DFT results

| Formula | Symmetry | Case | Theory | Calculated band gap [eV] |
|---|---|---|---|---|
| In2PAs | F-43m | -1.6% biaxial strain in the (001) plane | HSE06@PBE | 0.82 |